DFT results

GGA-PBEsol predicts that pyrophanite (MnTiO3) has a calculated widest gap near the Fermi level of 1.132 eV and a calculated gap between filled and empty levels of 1.132 eV.

optB88-vdW predicts that a (100)-oriented surface of PbCd4Se5 (Imm2) (8.9 Å thick film) (remark: doubtful: it includes the strain energy of another functional's geometry) has a surface energy of 0.36 J/m².

GGA-PBEsol predicts that a (001)-oriented surface of Pt2Mo-type VNi2 (14.8 Å thick film) has a density of states within about 0.2 eV of the Fermi level of 1.046 states/eV per atom.

DFT-LDA predicts that a Pb_{In} center in InGa2P3 (I-4m2) (1-in-5 replacement) (remark: doubtful) has a net spin moment of the cell of 0.015 μB and a largest spin moment on one atom of 0.002 μB.